Simulation summary

[r2SCAN+rVV10] a single Cr adatom on Si(111), with one Cl on each top Si atom (remark: this method missed its lab check on metal adatoms; the adatom is metastable, as it's lower once it enters or rearranges the surface): adatom adsorption energy, E_ads = E(slab+atom) − E(slab) − E(atom) = -1.751 eV
[r2SCAN+rVV10] single Ag adatom on bare CoSi2(111), ending in a Si-Co-Si trilayer (remark: this method missed its lab check on metal adatoms): adatom adsorption energy, E_ads = E(slab+atom) − E(slab) − E(atom) = -3.436 eV
[r2SCAN+rVV10] a single Au adatom on Pt(100) (remark: this method missed its lab check on metal adatoms): adatom adsorption energy, E_ads = E(slab+atom) − E(slab) − E(atom) = -4.002 eV
[PBEsol] individual Pb adatom on monolayer graphene (remark: the same calculation in r2SCAN+rVV10 missed its lab check on metal adatoms): adatom adsorption energy, E_ads = E(slab+atom) − E(slab) − E(atom) = -0.425 eV